Task: estimate the hybrid DFT (HSE06) result for Ag2AsOF5 (space group Imm2, #44).
Answer: computed E_g^dir 3.314 eV and median energy of optical transitions 13.06 eV